5-cation-layer unsupported (110) slab of polar Pmn2_1 HfO2, indexed in a 3.4 × 5.1 × 3.8 Å basis, double-sided replacement of oxygen with NH, 2 per side per 47 Å² cell
functional: r2SCAN on r2SCAN+rVV10 geometries
remark: not checked against measurements; sensitive to the arrangement of H
magnitude of the vacuum potential step across the slab: 0.01 eV

free-standing ZrO2 slab (parent phase: antipolar orthorhombic Pbca, orientation: (011), cation layers: 8), indexing cell 10.1 Å × 5.3 Å × 5.1 Å, H2O uptake of 6 per 74 Å² per side
functional: PBEsol on r2SCAN+rVV10 geometries
remark: not checked against measurements; sensitive to the arrangement of H
magnitude of the vacuum potential step across the slab: 0.01 eV

isolated slab with 5 metal-atom layers built from bulk P21/c Hf0.5Zr0.5O2 in the (111) orientation, alternating Hf and Zr planes, 4 HF adsorbed per 49 Å² cell on each surface
functional: PBEsol on r2SCAN+rVV10 geometries
remark: not checked against measurements; sensitive to the arrangement of H
magnitude of the vacuum potential step across the slab: 0.05 eV

unsupported (001) thin film of β-phase (C2/m) Ga2O3 with a thickness of 6 cation layers, indices based on a 12.2 × 3.0 × 5.8 Å unit cell, 2×1 supercell, coverage of 4 HF per 37 Å² on each side
functional: PBEsol on r2SCAN+rVV10 geometries
remark: not checked against measurements; some molecules are loosely bound and turn easily; sensitive to the arrangement of H
magnitude of the vacuum potential step across the slab: 0.01 eV